DFT results

r²SCAN+rVV10 predicts that a surface Ir atom (bonded to 9 Ir, and to Cl and W of the adsorbate; 0.1 Å above the adsorbate-free surface's top heavy atom) beside reacted WOCl4 (split into Cl3OW (on Ir) and Cl (on Ir)) on bare Ir(111) slab (at a coverage of 0.98/nm²) (remark: other products may be lower) has a smallest bond length d(Ir–Ir) of 2.68 Å, a longest Ir–Ir bond length of 2.79 Å, an Ir(surface)-Cl(adsorbate) bond distance of 2.45 Å and an Ir(surface)-W(adsorbate) bond distance of 3.03 Å.